Simulation summary

optB88-vdW//rev-vdW-DF2 gives the CHC adsorbate layer on the Si termination of hexagonal MoSi2(10-11) (1.07 nm² cell) (remark: not checked against measurements; lies above a mixture of thinner and denser layers in rev-vdW-DF2) a mean formation energy per adsorbate (5.6 per nm², against CH4(g) and H2(g)) of 2.92 eV.
r2SCAN+rVV10//rev-vdW-DF2 gives an overlayer of Ti atoms on C49-TiSi2(021) (Si termination, a < c < b) (1.36 nm² cell) (remark: not checked against measurements; may include the slab's own magnetism) a mean formation energy per adsorbate (3.7 per nm², against Ti(s)) of -0.34 eV and a mean formation energy per adsorbate (18.4 per nm², against Ti(s)) of -0.11 eV.
RPBE//rev-vdW-DF2 gives an adsorbed layer of chlorine atoms on the N termination of epsilon-TaN(10-11) (1.12 nm² cell) (remark: not checked against measurements) a mean formation energy per adsorbate (0.9 per nm², against Cl2(g)) of -2.96 eV, a mean formation energy per adsorbate (3.6 per nm², against Cl2(g)) of -2.95 eV, a mean formation energy per adsorbate (5.4 per nm², against Cl2(g)) of -2.58 eV, a mean formation energy per adsorbate (7.1 per nm², against Cl2(g)) of -2.32 eV, a mean formation energy per adsorbate (8.0 per nm², against Cl2(g)) of -2.10 eV and a mean formation energy per adsorbate (8.9 per nm², against Cl2(g)) of -1.93 eV.
optB88-vdW//rev-vdW-DF2 gives an adlayer of NH on Cu(111) (0.9 nm² cell) (remark: at best metastable in rev-vdW-DF2; lies above a mixture of thinner and denser layers in rev-vdW-DF2; may be far too high, as forms that rebuild the surface were set aside) a mean formation energy per adsorbate (12.2 per nm², against NH3(g) and H2(g)) of 1.69 eV.
RPBE//rev-vdW-DF2 gives an adlayer of Me-amd on Al-terminated RuAl(100) (1.07 nm² cell, Me-amd: N,N'-dimethylacetamidinate) (remark: not checked against measurements; a forced packing, past saturation) a mean formation energy per adsorbate (4.7 per nm², against CH4(g), NH3(g) and H2(g)) of 5.98 eV and a mean formation energy per adsorbate (5.6 per nm², against CH4(g), NH3(g) and H2(g)) of 7.19 eV.
r2SCAN+rVV10//rev-vdW-DF2 predicts that a layer of N adatoms on RuSi(110) (CsCl structure, mixed Ru+Si termination) (0.97 nm² cell) (remark: not checked against measurements; the surface itself rearranges) has a mean formation energy per adsorbate (6.2 per nm², against N2(g)) of -0.16 eV, a mean formation energy per adsorbate (8.2 per nm², against N2(g)) of -0.13 eV, a mean formation energy per adsorbate (12.3 per nm², against N2(g)) of -0.05 eV, a mean formation energy per adsorbate (14.4 per nm², against N2(g)) of 0.08 eV and a mean formation energy per adsorbate (16.5 per nm², against N2(g)) of 0.16 eV.
optB88-vdW//rev-vdW-DF2 predicts that an adlayer of atomic Ni on Al/Ni-terminated NiAl(110) (0.94 nm² cell) (remark: not checked against measurements; the program warned about an electronic state) has a mean formation energy per adsorbate (22.4 per nm², against Ni(s)) of 0.28 eV.
r2SCAN+rVV10//rev-vdW-DF2 predicts that OH-covered Al/Co-terminated CoAl(110) (0.91 nm² cell) (remark: not checked against measurements; the surface itself rearranges; lies above a mixture of thinner and denser layers in rev-vdW-DF2; the slab's lower magnetic state isn't used) has a mean formation energy per adsorbate (11.0 per nm², against H2O(g) and H2(g)) of -0.95 eV.
optB88-vdW//rev-vdW-DF2 gives an adlayer of SiF on Ir(211) (1.09 nm² cell) a mean formation energy per adsorbate (0.9 per nm², against HF(g), SiH4(g) and H2(g)) of -3.89 eV, a mean formation energy per adsorbate (3.7 per nm², against HF(g), SiH4(g) and H2(g)) of -3.66 eV, a mean formation energy per adsorbate (4.6 per nm², against HF(g), SiH4(g) and H2(g)) of -3.58 eV, a mean formation energy per adsorbate (5.5 per nm², against HF(g), SiH4(g) and H2(g)) of -3.50 eV, a mean formation energy per adsorbate (7.3 per nm², against HF(g), SiH4(g) and H2(g)) of -3.29 eV and a mean formation energy per adsorbate (9.1 per nm², against HF(g), SiH4(g) and H2(g)) of -3.10 eV.
rev-vdW-DF2 predicts that an adlayer of Cp on Ni/Si-terminated NiSi(010) (axes b < a < c) (1.73 nm² cell) (remark: not checked against measurements; a forced packing, past saturation) has a mean formation energy per adsorbate (5.2 per nm², against CH4(g) and H2(g)) of 5.81 eV.
RPBE//rev-vdW-DF2 gives C2H5/Ru(10-11) (0.93 nm² cell) a mean formation energy per adsorbate (1.1 per nm², against CH4(g) and H2(g)) of 1.43 eV, a mean formation energy per adsorbate (2.2 per nm², against CH4(g) and H2(g)) of 1.52 eV, a mean formation energy per adsorbate (3.2 per nm², against CH4(g) and H2(g)) of 1.52 eV, a mean formation energy per adsorbate (4.3 per nm², against CH4(g) and H2(g)) of 1.62 eV, a mean formation energy per adsorbate (5.4 per nm², against CH4(g) and H2(g)) of 1.79 eV and a mean formation energy per adsorbate (6.5 per nm², against CH4(g) and H2(g)) of 1.97 eV.
RPBE//rev-vdW-DF2 predicts that an adlayer of EtCp on Ni-terminated δ-Ni2Si(100) (axes b < a < c) (1.57 nm² cell) (remark: not checked against measurements; lies above a mixture of thinner and denser layers in rev-vdW-DF2) has a mean formation energy per adsorbate (3.2 per nm², against CH4(g) and H2(g)) of 8.51 eV.
r2SCAN+rVV10//rev-vdW-DF2 gives Ir adatoms on the Si-terminated (011) surface of IrSi (axes b < a < c) (1.57 nm² cell) (remark: not checked against measurements; the surface itself rearranges; lies above a mixture of thinner and denser layers in rev-vdW-DF2; may be far too high, as forms that rebuild the surface were set aside) a mean formation energy per adsorbate (10.2 per nm², against Ir(s)) of 0.83 eV and a mean formation energy per adsorbate (12.7 per nm², against Ir(s)) of 0.74 eV.
r2SCAN+rVV10//rev-vdW-DF2 predicts that an adlayer of OH on Ni(111) (0.85 nm² cell) (remark: not checked against measurements) has a mean formation energy per adsorbate (1.2 per nm², against H2O(g) and H2(g)) of -0.72 eV.
optB88-vdW//rev-vdW-DF2 predicts that atomic Cl adlayer on Hf/N-terminated HfN(100) (1.03 nm² cell) (remark: not checked against measurements; the program warned about an electronic state) has a mean formation energy per adsorbate (1.0 per nm², against Cl2(g)) of -3.47 eV, a mean formation energy per adsorbate (1.9 per nm², against Cl2(g)) of -3.42 eV, a mean formation energy per adsorbate (3.9 per nm², against Cl2(g)) of -3.35 eV, a mean formation energy per adsorbate (4.9 per nm², against Cl2(g)) of -3.32 eV, a mean formation energy per adsorbate (6.8 per nm², against Cl2(g)) of -3.15 eV and a mean formation energy per adsorbate (7.8 per nm², against Cl2(g)) of -3.12 eV.
optB88-vdW//rev-vdW-DF2 gives SiF-covered Co/Si-terminated CoSi2(110) (1.21 nm² cell) (remark: not checked against measurements) a mean formation energy per adsorbate (0.8 per nm², against HF(g), SiH4(g) and H2(g)) of -1.84 eV, a mean formation energy per adsorbate (2.5 per nm², against HF(g), SiH4(g) and H2(g)) of -1.83 eV, a mean formation energy per adsorbate (4.9 per nm², against HF(g), SiH4(g) and H2(g)) of -1.78 eV, a mean formation energy per adsorbate (7.4 per nm², against HF(g), SiH4(g) and H2(g)) of -1.78 eV, a mean formation energy per adsorbate (9.9 per nm², against HF(g), SiH4(g) and H2(g)) of -1.75 eV and a mean formation energy per adsorbate (10.7 per nm², against HF(g), SiH4(g) and H2(g)) of -1.64 eV.
rev-vdW-DF2 gives N adlayer on the Al-terminated Al3Ti(110) surface (1.4 nm² cell) (remark: not checked against measurements; the surface itself rearranges; may be far too high, as forms that rebuild the surface were set aside) a mean formation energy per adsorbate (12.9 per nm², against N2(g)) of -1.63 eV and a mean formation energy per adsorbate (15.0 per nm², against N2(g)) of -1.55 eV.
rev-vdW-DF2 predicts that an adlayer of SiCl on the Si termination of NbSi2(10-12) (1.53 nm² cell) (remark: not checked against measurements; the surface itself rearranges) has a mean formation energy per adsorbate (5.2 per nm², against SiH4(g), HCl(g) and H2(g)) of -1.60 eV, a mean formation energy per adsorbate (6.5 per nm², against SiH4(g), HCl(g) and H2(g)) of -1.46 eV and a mean formation energy per adsorbate (10.4 per nm², against SiH4(g), HCl(g) and H2(g)) of -1.08 eV.
RPBE//rev-vdW-DF2 predicts that atomic oxygen adsorbed as a layer on Pt(111) (1.29 nm² cell) (remark: the surface itself rearranges; at best metastable in rev-vdW-DF2) has a mean formation energy per adsorbate (11.7 per nm², against O2(g)) of -0.20 eV.
RPBE//rev-vdW-DF2 predicts that C2H5/Mo(110) (1.12 nm² cell) has a mean formation energy per adsorbate (6.2 per nm², against CH4(g) and H2(g)) of 1.79 eV, a mean formation energy per adsorbate (8.0 per nm², against CH4(g) and H2(g)) of 2.18 eV and a mean formation energy per adsorbate (8.9 per nm², against CH4(g) and H2(g)) of 2.44 eV.
rev-vdW-DF2 predicts that O adlayer on the Si-terminated NiSi2(111) surface (1.15 nm² cell) (remark: not checked against measurements; the surface itself rearranges; at best metastable in rev-vdW-DF2; lies above a mixture of thinner and denser layers in rev-vdW-DF2; may be far too high, as forms that rebuild the surface were set aside) has a mean formation energy per adsorbate (12.2 per nm², against O2(g)) of -2.72 eV.
r2SCAN+rVV10//rev-vdW-DF2 gives Al(CH3)-covered Al/Ir-terminated IrAl(110) (1.02 nm² cell) (remark: not checked against measurements; the surface itself rearranges; a forced packing, past saturation) a mean formation energy per adsorbate (10.8 per nm², against Al(s), CH4(g) and H2(g)) of -0.19 eV.
RPBE//rev-vdW-DF2 gives a layer of CHC adsorbed on the silicon-terminated (210) face of HfSi (indexed with b < c < a) (1.07 nm² cell) (remark: not checked against measurements; at best metastable in rev-vdW-DF2; a forced packing, past saturation) a mean formation energy per adsorbate (9.4 per nm², against CH4(g) and H2(g)) of 4.49 eV.
RPBE//rev-vdW-DF2 gives an adlayer of atomic P on Rh(111) (1.01 nm² cell) a mean formation energy per adsorbate (1.0 per nm², against PH3(g) and H2(g)) of -1.78 eV, a mean formation energy per adsorbate (4.0 per nm², against PH3(g) and H2(g)) of -1.74 eV, a mean formation energy per adsorbate (6.0 per nm², against PH3(g) and H2(g)) of -1.66 eV, a mean formation energy per adsorbate (7.9 per nm², against PH3(g) and H2(g)) of -1.50 eV, a mean formation energy per adsorbate (9.9 per nm², against PH3(g) and H2(g)) of -1.22 eV and a mean formation energy per adsorbate (11.9 per nm², against PH3(g) and H2(g)) of -0.93 eV.